BaSrNi<sub>2</sub>Zn<sub>2</sub>Si<sub>2</sub>Ge<sub>2</sub> (C222, No. 21), superlattice with a 1 + 1 repeat by LDA (remark: doubtful: it includes the strain energy of another functional's geometry) => energy of formation -0.4 eV per atom